DFT results

tetragonal Zn₄S₃Te (#115) was studied in r2SCAN meta-GGA, where its calculated density equals 4.657 g/cm³, its mean nearest-neighbour distance equals 2.388 Å, its a equals 3.957 Å, its lattice parameter c equals 11.05 Å and its mean bond length between the Zn site and its 4 nearest neighbours equals 2.417 Å.

tetragonal barium metatantalate (#123) was studied in HSE06 hybrid DFT, where its calculated density equals 7.821 g/cm³, its mean nearest-neighbour distance equals 2.062 Å, its a equals 3.958 Å, its lattice parameter c equals 8.068 Å and its mean bond length between the Ba site and its 12 nearest neighbours equals 2.788 Å. Experimentally, BaTa2O6 (hexagonal, P6/mmm) has a density of 7.65 g/cm³ (experimental density).

Within r2SCAN meta-GGA, monoclinic Y₄HfZrN₆ (#12) is found to have a calculated density of 7.266 g/cm³, a mean nearest-neighbour distance of 2.326 Å, an a of 5.829 Å, a lattice parameter b of 10.14 Å, a lattice parameter c of 5.829 Å and an interaxial angle β in the conventional cell of 109.8 °.

rhombohedral Y₂RuCo₃ (#166) was studied in r2SCAN meta-GGA, where its calculated density equals 7.758 g/cm³, its mean nearest-neighbour distance equals 2.705 Å, its a equals 5.201 Å, its lattice parameter c equals 12.49 Å and its mean bond length between the Y site and its 16 nearest neighbours equals 3.063 Å.

tetragonal SrAuO₂ (#123) was studied in r2SCAN meta-GGA, where its calculated density equals 8.663 g/cm³, its mean nearest-neighbour distance equals 2.265 Å, its a equals 4.232 Å, its lattice parameter c equals 3.388 Å and its mean bond length between the Au site and its 4 nearest neighbours equals 2.116 Å.

Within r2SCAN meta-GGA, hexagonal CsRbSc₂O₄ (#187) is found to have a calculated density of 5.022 g/cm³, a mean nearest-neighbour distance of 2.362 Å, an a of 3.295 Å, a lattice parameter c of 13.09 Å and a mean bond length between the Sc site and its 6 nearest neighbours of 2.177 Å.

orthorhombic palladium monosilicide (#63) was studied in r2SCAN meta-GGA, where its calculated density equals 7.233 g/cm³, its mean nearest-neighbour distance equals 2.413 Å, its a equals 3.012 Å, its lattice parameter b equals 8.769 Å, its lattice parameter c equals 4.676 Å and its mean bond length between the Pd site and its 5 nearest neighbours equals 2.466 Å. Experiment gives PdSi (Pnma) a density of 7.69 g/cm³.

cubic ScZrIr₂ (#225) was studied in DFT (PBEsol), where its calculated density equals 12.78 g/cm³, its mean nearest-neighbour distance equals 2.801 Å, its a equals 6.468 Å and its mean bond length between the Ir site and its 8 nearest neighbours equals 2.801 Å.

tetragonal LuZnNO (#123) was studied in r2SCAN meta-GGA, where its calculated density equals 9.419 g/cm³, its mean nearest-neighbour distance equals 2.163 Å, its a equals 3.319 Å, its lattice parameter c equals 4.325 Å and its mean bond length between the Zn site and its 6 nearest neighbours equals 2.286 Å.

Within r2SCAN meta-GGA, orthorhombic Ca₂GeSe₄ (#40) is found to have a calculated density of 4.167 g/cm³, a mean nearest-neighbour distance of 2.519 Å, an a of 10.06 Å, a lattice parameter b of 10.36 Å, a lattice parameter c of 7.170 Å and a mean bond length between the Ca site and its 8 nearest neighbours of 3.178 Å.

Within r2SCAN meta-GGA, rhombohedral Mn₂BiS (#166) is found to have a calculated density of 7.004 g/cm³, a mean nearest-neighbour distance of 2.685 Å, an a of 3.776 Å, a lattice parameter c of 20.22 Å and a mean bond length between the Mn site and its 3 nearest neighbours of 2.607 Å.

Within DFT (PBEsol), cubic TiTaNb₂ (#225) is found to have a calculated density of 10.00 g/cm³, a mean nearest-neighbour distance of 2.817 Å, an a of 6.506 Å and a mean bond length between the Nb site and its 8 nearest neighbours of 2.817 Å.